Task: estimate the PET-OMat-S (machine-learned potential) result for barium iron tantalate (Ba2FeTaO6) (P4/mmm, no. 123) (remark: not the ground state).
Answer: lowest optical phonon at the zone centre (negative if imaginary) 57.52 cm⁻¹